DFT results

Within HISS, the Vac<sub>Ca</sub><sup>0</sup> defect (site 2 of 2) in Ca<sub>2</sub>IrSi in R3m, #160 (28-site supercell) is found to have a density of states N(E) averaged over approximately E<sub>F</sub> ± 0.4 eV of 0.578 states/eV per atom. Within HISS+SOC, the Cl<sub>S</sub> defect (next to 3 In and 1 Rh) in RhIn<sub>2</sub>S<sub>4</sub> in Imma, #74 (sublattice concentration 1/16) is found to have a density of states N(E) averaged over approximately E<sub>F</sub> ± 0.4 eV of 0.196 states/eV per atom. Within r2SCAN, TiPd<sub>3</sub>Zn<sub>4</sub> in P4/mmm, #123 is found to have a density of states N(E) averaged over approximately E<sub>F</sub> ± 0.4 eV of 0.480 states/eV per atom. Mg substituting for Ca in CaRuZn in C2/m (1 in 12) was studied in r²SCAN+SOC, where its density of states N(E) averaged over approximately E<sub>F</sub> ± 0.4 eV equals 0.564 states/eV per atom. ZrMnCu<sub>4</sub> in F-43m, #216 was studied in LDA, where its density of states N(E) averaged over approximately E<sub>F</sub> ± 0.4 eV equals 0.991 states/eV per atom, its DOS spin polarization near E<sub>F</sub> equals -54.59 %, its G<sub>Hill</sub> equals 63.67 GPa, its polycrystalline Young's modulus (Hill) equals 168.9 GPa, its elastic constant C<sub>11</sub> equals 240.6 GPa and its elastic constant C<sub>12</sub> equals 122.6 GPa. A neutral Ge vacancy (site 2 of 5) in Sn6Ge5Si in P3m1 (36-atom cell) was studied in r2SCAN, where its density of states N(E) averaged over approximately E<sub>F</sub> ± 0.4 eV equals 0.195 states/eV per atom. A vanadium atom occupying a tungsten lattice site in WAl<sub>12</sub> in Im-3, #204 (sublattice concentration 1/4) was studied in PBEsol (remark: doubtful), where its density of states N(E) averaged over approximately E<sub>F</sub> ± 0.4 eV equals 0.379 states/eV per atom. V5B2Ge in I4/mcm was studied in PBEsol, where its density of states N(E) averaged over approximately E<sub>F</sub> ± 0.4 eV equals 0.473 states/eV per atom.